Calculated properties

We ran HSE06 ΔSCF on r2SCAN geometries on La on Hf's site next to Y on Zr's site in HfZrO4 (Pc) (polar orthorhombic phase, Hf and Zr in alternate (001) planes, charge 0, atom: O with 1 Zr at 2.07 Å, 1 Hf at 2.15 Å, 1 La at 2.27 Å and 1 Y at 2.30 Å, 2.3 Å from the defect) (remark: such values missed their lab check) and found that its core-level O 1s binding-energy shift (relative to the same site in the perfect crystal) is -0.45 eV and its core-level O 1s binding-energy shift (relative to the mean over O's sites in the perfect crystal) is -0.22 eV.

We ran HSE06 ΔSCF on r2SCAN+rVV10 geometries on an O atom (in C2HF3O2; bonded to C, and to Si of the surface) of reacted CF3COOH (inserted into a surface Si-N bond) on a-Si2N2O whose surface holds 1.7 NH2, 3.4 OH and 3.4 NH per nm² (coverage 0.85 per nm²) (remark: not checked against measurements; one small patch, and a learned potential made the glass; the surface is metastable, as it has a lower form; other products may be lower) and found that its core-level O 1s binding-energy shift (relative to O bonded to C in gaseous CF3COOH) is -1.95 eV.